Calculated properties

r2SCAN+rVV10 predicts that Ba6Nb5S17 (P1) has a hole mass (at 7° from [111]) of 1.0 m_e, a hole mass (at 20° from [10−1]) of 2.9 m_e and a hole mass (at 11° from [01−1]) of 4.3 m_e.
r2SCAN+rVV10 gives monoclinic H2BOF3·H2O (P21/c) a hole mass (along a) of 4.1 m_e and a hole mass (along c) of 13 m_e.
DFT-r2SCAN predicts that orthorhombic Mg1 N2 Sn1 (Pna21) has a hole mass (along c) of 0.50 m_e, a hole mass (along a) of 2.9 m_e and a hole mass (along b) of 3.0 m_e.
r2SCAN+rVV10 gives orthorhombic As1 Au2 K1 S4 (I222) a hole mass (along b) of 0.36 m_e, a hole mass (along c) of 0.59 m_e and a hole mass (along a) of 1.7 m_e.
DFT-r2SCAN gives NaGeS2 (P2/m) a hole mass (along b) of 0.36 m_e and a hole mass (along a) of 8.0 m_e.
r2SCAN+rVV10 gives triclinic C8H5N5 (P-1) a hole mass (along b) of 3.0 m_e and a hole mass (at 3° from [10−1]) of 28 m_e.
DFT-r2SCAN gives tetragonal Ce1 F5 Li1 (I41/a) a hole mass (in the ab plane) of 19 m_e and a hole mass (along c) of 17 m_e.
r2SCAN+U predicts that CoMnAsO6 (C2/c) has a hole mass (at 7° from the normal to the ab plane) of 2.7 m_e, a hole mass (along b) of 8.0 m_e and a hole mass (at 7° from a) of 8.3 m_e.
r2SCAN+rVV10 gives monoclinic Ag2 Br4 Sr1 (C2/m) a hole mass (at 6° from a) of 1.6 m_e, a hole mass (along b) of 4.9 m_e and a hole mass (at 6° from the normal to the ab plane) of 6.9 m_e.
DFT-r2SCAN gives trigonal Ga1 I1 Ni1 O6 (P-31c) a hole mass (in the ab plane) of 12 m_e and a hole mass (along c) of 3.3 m_e.
DFT-r2SCAN gives monoclinic F7 Hf1 Y1 (P21) a hole mass (along b) of 7.2 m_e.
r2SCAN+rVV10 predicts that hexagonal Cd1 S1 (P63mc) has a hole mass (in the ab plane) of 1.2 m_e and a hole mass (along c) of 1.2 m_e. Experiment gives Cd1 S1 (wurtzite, P63mc) a hole mass of 0.7 m_e (in the basal plane, A valence band) and a hole mass of 0.81 m_e (along c, B valence band).
r2SCAN+U+rVV10 gives triclinic Co5 Mg1 Ni1 O12 (P1) a hole mass (at 13° from b) of 7.1 m_e and a hole mass (at 16° from the normal to the bc plane) of 7.6 m_e.
r2SCAN+rVV10 predicts that monoclinic La3 S6 Sc1 (P21/m) has a hole mass (at 7° from [10−1]) of 0.41 m_e, a hole mass (along b) of 1.3 m_e and a hole mass (at 11° from [101]) of 2.7 m_e.
r2SCAN+rVV10 predicts that monoclinic Ce1 Cl7 Li3 (Cm) has a hole mass (at 3° from a) of 2.1 m_e, a hole mass (along b) of 5.9 m_e and a hole mass (at 3° from the normal to the ab plane) of 6.4 m_e.
r2SCAN+rVV10 gives monoclinic C3H4CdIN3S (P21/c) a hole mass (at 10° from [10−1]) of 2.0 m_e, a hole mass (at 26° from [101]) of 5.4 m_e and a hole mass (along b) of 5.9 m_e.
r2SCAN+rVV10 predicts that KLaCdBr6 (P-31c) has a hole mass (in the ab plane) of 9.1 m_e and a hole mass (along c) of 6.0 m_e.
r2SCAN+rVV10 predicts that triclinic Au1 O3 Se1 (P-1) has a hole mass (at 5° from [110]) of 0.39 m_e, a hole mass (at 16° from [1−10]) of 1.4 m_e and a hole mass (at 4° from the normal to the ab plane) of 17 m_e.
r2SCAN+U predicts that tetragonal F5 Fr2 Mo1 O1 (I4mm) has a hole mass (along c) of 43 m_e.
r2SCAN+rVV10 predicts that triclinic Cs8CmO6 (P-1) has a hole mass (at 19° from the normal to the ac plane) of 17 m_e and a hole mass (at 27° from [101]) of 41 m_e.
r2SCAN+U gives SrFe3Cr9O19 (P63/mmc) a hole mass (in the ab plane) of 9.0 m_e.
r2SCAN+rVV10 gives C24H30F8N2O6 (P-1) a hole mass (along [101]) of 30 m_e.
DFT-r2SCAN predicts that triclinic Ag1 Ba1 Cd2 F8 (P-1) has a hole mass (at 19° from the normal to the bc plane) of 28 m_e.
r2SCAN+U predicts that Fe4O5F3 (P-1) has a hole mass (at 2° from [10−1]) of 1.1 m_e, a hole mass (at 22° from [110]) of 3.5 m_e and a hole mass (at 19° from [1−10]) of 9.8 m_e.